We ran GGA-PBEsol on the band of the rock of CH3 bonded to Si (the highest in wavenumber of 3 such; 3 modes per cell) at the reacting site after the step O-H* + SiMe3(NMe2) → O-SiMe3* + HNMe2 on α-quartz SiO2(10-10) covered with vicinal silanols at a density of 7.6 nm⁻² (supercell cross-section 1.3 nm²) (remark: such values missed their lab check in r2SCAN+rVV10; the product may have lower forms) and found that its mean harmonic wavenumber weighted by IR intensity is 837 cm^-1. When bare m-HfO2(-111) with adsorbed GeCl4 (non-dissociative adsorption, θ = 0.76 nm⁻²) is calculated with HSE06-D3//r2SCAN+rVV10 (remark: not checked against measurements; at best metastable, as a reacted form is lower in r2SCAN+rVV10), the adsorption energy E_ads (negative = exothermic) is -2.02 eV.